P21/c ZrO2 with 6.25% of the cations replaced by Ti, clamped to the polar phase's (111) plane at -2% biaxial strain, in its own lowest orientation, one quasi-random Zr30Ti2O64 cell | r2SCAN+rVV10 (remark: the monoclinic phase is strongly distorted) | ⟨Z*⟩ of Ti: 5.30 e | ⟨Z*⟩ of Zr: 5.35 e | ⟨Z*⟩ of O: -2.67 e